Calculated properties

We ran r2SCAN+rVV10 on cobalt(III) chloride [C2/m] and found that its average distance from the Cl site to its 2 nearest neighbors is 2.237 Å.

We ran HSE06+D3 on niobium oxide dichloride [C2/m] and found that its average distance from the Cl site to its 2 nearest neighbors is 2.470 Å.